Compound	Space group	Case	Method	Remark	Result
BaSr8Ca4	-	(100)-oriented film, ~7 Å thick, indexed on the ordered crystal's axes	r2SCAN meta-GGA	-	density of states within about 0.2 eV of the Fermi energy 1.249 states/eV per atom
Sr3Cu4Al2	C2/m	(110) surface, 12.0 Å film	r2SCAN meta-GGA	-	average nearest-neighbor distance ⟨d_NN⟩ 2.678 angstrom; slab thickness between the outermost nuclei 11.33 angstrom; minimum interatomic distance 2.378 angstrom
orthorhombic AgSbS	#62	O substitutional on S (O_S), site fraction 1/8	r2SCAN+rVV10	-	ΔE_sub -0.45 eV
TiRuPtAl	P4mm	Sc substituting for Ti, 1 in 8	r2SCAN+SOC	-	density of states within about 0.4 eV of the Fermi energy 0.428 states/eV per atom
Y6CoCu5	C2/m	Au substituting for Cu (site 2 of 3), 1 in 10	AM05	doubtful: it includes the strain energy of another functional's geometry	ΔE_sub -1.20 eV
(110)-oriented tetragonal MnFe5Ni4 surface	#99	6.9 Å thick film	SOGGA	doubtful: the run may have ended in a false, metastable or unconverged electronic or spin state	magnetic moment per atom 1.75 μB/atom
monoclinic BaCa2Ag3O6	#12	-	r2SCAN-L	-	volume per atom 14.7 Å³ per atom
orthorhombic AIS	#31	-	r2SCAN meta-GGA	-	unit-cell parameter a 4.138 angstrom; b-axis length 8.313 angstrom; c 5.805 angstrom